Simulation summary

MgRh2O6 (space group P-31m, #162) | HSE06 | bulk modulus B0 138 GPa
RhAl3 (space group C2/c, #15) | PET-OMAD-S (machine-learned potential) | bulk modulus B0 126 GPa